When Rb3ReN3 (P21/c) is calculated with r2SCAN, the calculated density is 5.24 g/cm3, the formation energy ΔE_cp relative to the most competing phases is -21 meV per atom and the cohesive energy (E_coh) is 3.88 eV/atom.
We ran r2SCAN+rVV10 on Ba4Bi4Se11 (Pnnm) and found that its calculated density is 6.34 g/cm3, its formation energy ΔE_cp relative to the most competing phases is 28 meV per atom and its cohesive energy (E_coh) is 3.82 eV/atom.
We ran r2SCAN on ordered MgSiAs1.5P0.5 (C2) and found that its calculated density is 3.30 g/cm3, its formation energy ΔE_cp relative to the most competing phases is 2 meV per atom and its cohesive energy (E_coh) is 3.54 eV/atom.
We ran r2SCAN on Si64C (Cmm2) (spin-restricted) and found that its calculated density is 2.31 g/cm3 and its cohesive energy (E_coh) is 4.66 eV/atom.
When LiInO2 (R-3m) is calculated with r2SCAN+rVV10, the calculated density is 5.92 g/cm3, the formation energy ΔE_cp relative to the most competing phases is 17 meV per atom and the cohesive energy (E_coh) is 4.46 eV/atom.
We ran r2SCAN on TiCoGa (P-62m) and found that its calculated density is 7.27 g/cm3, its formation energy ΔE_cp relative to the most competing phases is 47 meV per atom, its cohesive energy (E_coh) is 4.55 eV/atom and its density of states at the Fermi level is 0.51 per eV per atom.
When CuBe2GaTe4 (I-4) is calculated with r2SCAN+rVV10, the calculated density is 5.60 g/cm3, the formation energy ΔE_cp relative to the most competing phases is 13 meV per atom and the cohesive energy (E_coh) is 3.50 eV/atom.
We ran PBE0 on Mg8NiSc15O32 (C2/m) and found that its calculated density is 3.62 g/cm3 and its formation energy ΔE_cp relative to the most competing phases is 50 meV per atom.
When MnSnSb2O8 (Cmmm) is calculated with r2SCAN, the calculated density is 6.35 g/cm3, the formation energy ΔE_cp relative to the most competing phases is 28 meV per atom, the cohesive energy (E_coh) is 4.57 eV/atom and the density of states at the Fermi level is 0.13 per eV per atom.
When Ag16Mg7TeO32 (I-4) is calculated with PBEsol, the calculated density is 6.55 g/cm3, the formation energy ΔE_cp relative to the most competing phases is 109 meV per atom and the density of states at the Fermi level is 0.19 per eV per atom.
When Ca6Al2O (C2/m) is calculated with r2SCAN+rVV10, the calculated density is 2.17 g/cm3, the formation energy ΔE_cp relative to the most competing phases is 51 meV per atom, the cohesive energy (E_coh) is 3.45 eV/atom and the density of states at the Fermi level is 0.36 per eV per atom.
When Zn4Se3S (R3m) is calculated with r2SCAN+rVV10, the calculated density is 5.08 g/cm3, the formation energy ΔE_cp relative to the most competing phases is 9 meV per atom and the cohesive energy (E_coh) is 3.08 eV/atom.
We ran r2SCAN on Pr3Si2S8Br (C2/c) and found that its calculated density is 4.03 g/cm3 and its formation energy ΔE_cp relative to the most competing phases is -19 meV per atom. When it is measured, the density is 4.168 g/cm³ (single crystal, X-ray density).
When V2WMo (Fm-3m) is calculated with r2SCAN, the calculated density is 11.04 g/cm3, the cohesive energy (E_coh) is 5.84 eV/atom and the density of states at the Fermi level is 0.72 per eV per atom.
When Ag2CdGeTe4 (I-4) is calculated with r2SCAN, the calculated density is 5.85 g/cm3, the formation energy ΔE_cp relative to the most competing phases is -5 meV per atom and the cohesive energy (E_coh) is 2.69 eV/atom.
We ran r2SCAN on Sr4FeO6 (R-3c) and found that its calculated density is 5.22 g/cm3 and its cohesive energy (E_coh) is 5.23 eV/atom.